Simulation summary

According to r2SCAN, cubic TaNb6In [#200] has a resistivity ρ at 300 K of 63.3 uOhm cm.

According to PBEsol, hexagonal KScPo2 [#194] has a minimum optical phonon frequency ω_min at the Γ point (imaginary modes negative) of 24.12 cm^-1.

At the HSE06 level, Mg3CdGe8 [R-3m] shows an enthalpy of formation of 0.05 eV atom⁻¹.

At the vdW-DF2 level, orthorhombic La2Ni2AsSb [#38] shows a DOS near EF (about ±0.4 eV) of 0.582 states/eV per atom.